Within GGA-PBE, VWS2Se2 (#156) (on the lattice of TaWS2Se2) is found to have a density of states within about 0.2 eV of the Fermi level of 0.218 states/eV per atom, a spin polarisation near the Fermi level of -61.41 % and a largest spin moment on one atom of 1.073 μB. Sc2Hf5ZrN2 (#38) was studied in GGA-PBE, where its density of states within about 0.2 eV of the Fermi level equals 0.626 states/eV per atom. Within GGA-PBE, CsAgF3 perovskite (+3% biaxial strain in the (001) plane) is found to have a density of states within about 0.2 eV of the Fermi level of 0.203 states/eV per atom, an energy relative to the unstrained cell of 1.728 meV/atom and a mean in-plane stress, positive in tension of 0.754 GPa. Within r²SCAN, Ni4Al2BiSb (#6) is found to have a density of states within about 0.2 eV of the Fermi level of 0.374 states/eV per atom. Within DFT-LDA, MnFeCo2Ni4 (#25) is found to have a density of states within about 0.2 eV of the Fermi level of 1.157 states/eV per atom, a spin polarisation near the Fermi level of -5.03 % and a largest spin moment on one atom of 2.744 μB. Within GGA-PBE, WGeSi (#107) is found to have a density of states within about 0.2 eV of the Fermi level of 0.175 states/eV per atom and a mean Fermi velocity of 4.761 10⁵ m/s. cubic perovskite SrNbO3 (#221) was studied in WC, where its density of states within about 0.2 eV of the Fermi level equals 0.236 states/eV per atom. Ti3Co3Si2Ge (#174) (+2% biaxial strain in the (0001) plane, other dimensions held) was studied in GGA-PBE, where its density of states within about 0.2 eV of the Fermi level equals 0.842 states/eV per atom, its spin polarisation near the Fermi level equals 9.39 %, its largest spin moment on one atom equals 0.311 μB, its energy relative to the unstrained cell equals 11.96 meV/atom and its mean in-plane stress, positive in tension equals 6.885 GPa.